bare tetragonal SrTiO3(001), SrO-ended, ordered monolayer of the thiol C18H38S (R-SH → RS* + H*, R = octadecyl, H* on a surface anion), coverage 3.3 molecules nm⁻², 1 per surface cell
functional: BEEF-vdW on rev-vdW-DF2 geometries
remark: not checked against measurements
SAM formation energy per molecule vs the unfunctionalized surface and gas-phase precursor (negative if exothermic): -2.37 eV

an O vacancy with added NH near the interface of amorphous Al2O3 on amorphous InGaZnO4, 0.2 Å into the amorphous InGaZnO4 from interface 1
functional: HISS
remark: one site in one model; a metastable level in HSE06; the passivant doesn't stay bonded at the defect; the defect moves or rebonds away from this site; includes a wider rearrangement of the stack; an unsure charge correction; the same calculation in HSE06 missed its lab check
trap energy ET − EV for the +4/+3 transition, with respect to the a-InGaZnO4 valence band: 1.81 eV

an As dangling bond (backed by one Al, one Ga and one In) with added SH near the interface of Al2O3 on As-terminated In0.5Ga0.5As(001), 0.8 Å into the In0.5Ga0.5As from interface 2, the lower As-terminated (001) face of In0.5Ga0.5As against Al2O3
functional: HISS
remark: one site in one model; the defect moves or rebonds away from this site; the site was built around H, so may be tight; a lower structure may be missing; the passivant also bonds to other atoms; includes a wider rearrangement of the stack; a nearby site is lower; a lower state of another sort isn't counted; not checked against measurements
passivation reaction energy (negative if exothermic) exchanging atoms with orthorhombic S8 and H2 molecules (Fermi level at mid-gap of In0.5Ga0.5As): -0.55 eV
reaction energy of passivation by H2S with 1/2 H2 released (negative if exothermic), EF at mid-gap of In0.5Ga0.5As: -0.05 eV

unfunctionalized TiC(100), ordered monolayer of the thiol C12H26S (R-SH → RS* + ½ H2, R = dodecyl), coverage 5.36 molecules nm⁻², 1 per surface cell
functional: rev-vdW-DF2
remark: this kind of calculation missed its lab check; such tilts were far too large
chain tilt with respect to the substrate normal: 23 degrees

shorted metal-ferroelectric-metal structure of Pca2_1 HfO2(001) with Mo(110) as top and bottom electrodes, 8 cation planes thick, bcc Mo strained to fit the film, abrupt single-domain model, polarization counted from cubic fluorite, with 1/2 O added for each outermost cation at its top interface, polarized toward the top interface
functional: r²SCAN+rVV10
remark: not checked against measurements; includes any change in the interface's reconstruction
energy of the oxidized interface relative to the stoichiometric one (uncorrected, referenced to O2 at 0 K): -4.38 eV per O added

bulk LaF3 (P-3c1), etch reaction LaF3(s) + 2 CH3SH(g) → LaF(SCH3)2(g) + 2 HF(g)
functional: RPBE//r²SCAN+rVV10
remark: only r2SCAN+rVV10 has a lab check's verdict
energy change of the overall reaction per etched atom: 4.40 eV

(101)-oriented alpha-cristobalite SiO2 with a silanol number of 4.9 OH/nm2 (all single silanols), reaction O-H* + Si2Cl6 + NMe3 → O-Si(SiCl3)Cl2* + NMe3·HCl (first ligand exchange; SiCl3 = trichlorosilyl), 1.63 nm² supercell
functional: HSE06-D3(BJ)//r²SCAN+rVV10 with a ωB97M-V cluster correction
remark: r2SCAN+rVV10 missed its lab check on barriers; a higher saddle may lie on the way; other bonds change too; the relay never takes the proton
barrier height above an intermediate: 1.38 eV
ETS relative to the separated reactants: -0.99 eV
transition-state energy relative to the adsorbed products: 1.88 eV
effective barrier with desorption included (largest climb from any state to a later one along the reaction path): 1.51 eV

amorphous Ga-Zn oxide (Ga:Zn = 5:1), O atom (of a hydroxyl; neighbours Zn at 1.98 Å (which has 5 O), Ga at 2.11 Å (5 O), Ga at 2.18 Å (5 O); H at 0.969 Å; 0.97 Å from the defect) at interstitial H (charge +1; as a hydroxyl; nearest metals Ga at 2.4 Å, Zn at 2.4 Å, Ga at 2.6 Å, Ga at 3.1 Å and Ga at 3.2 Å), 1 eV broadening, energy scale calibrated to ZnO's measured peak
functional: r²SCAN with half a core hole
remark: such values missed their lab check; a learned potential made the glass
O K-edge absorption threshold (taken at a cross-section of 0.25 Mb): 534.14 eV
center of mass of the O K-edge XAS spectrum between 528 and 548 eV: 540.41 eV
energy position of peak 1 of 2 in the O K-edge X-ray absorption near-edge structure: 536.6 eV
E_peak (O K-edge XAS, 2nd of 2 peaks): 542.7 eV

bare hexagonal La2O3(0001), surface O atom (bonded to 3 La, and to Si of the adsorbate; 0.7 Å above the adsorbate-free surface's top heavy atom; one of 2 alike) beside reacted Si2Cl6 (split into Cl4Si2 (on La and O) and 2 × Cl (on La)), coverage 0.83 per nm²
functional: PBEsol ΔSCF on r²SCAN+rVV10 geometries
remark: its lab check passed, but had no case like this; other products may be lower; a little less sure, as it converged slowly
O 1s binding energy (referenced to the vacuum level of the adsorbate-free surface, calibrated to one measured line): 535.42 eV

Pca2₁ ZrO2 with 12.5% Ti on the cation sites, (111) epitaxial film, biaxial strain of 0%, alloy modelled by one Zr28Ti4O64 SQS, spatially uniform switching via a tetragonal structure
functional: LDA
remark: not checked against measurements
polarization reversal barrier: 40.5 meV per formula unit
reaction energy of polarization switching, E_final − E_initial, without dopant rearrangement: 2.5 meV per formula unit
switched charge density along c divided by two (Ps): 57.6 μC cm⁻²

free-standing slab model of the anatase (I41/amd) TiO2 (110) surface containing 12 cation layers, HF adsorbed on both faces, 1 per 25 Å² on each
functional: r²SCAN+rVV10
remark: not checked against measurements; these methods wrongly put other TiO2 phases below rutile
total energy minus the energies of bulk rutile (P42/mnm) and isolated HF at 0 K: 50.9 meV per cation
energy of the parent bulk crystal relative to bulk rutile (P42/mnm): -4.3 meV per cation

pristine (111) facet of Al, ordered monolayer of the amine C18H39N (R-NH2 → RNH2*, R = octadecyl)
functional: BEEF-vdW on rev-vdW-DF2 geometries
remark: not checked against measurements; a thicker slab binds a little more weakly; a small difference, which magnifies errors
ΔE_rxn per additional molecule for a coverage change from 3.63 to 4.15 nm⁻² (exothermic if negative): -0.5 eV
ΔE_rxn per additional molecule for a coverage change from 4.15 to 4.84 nm⁻² (exothermic if negative): -0.2 eV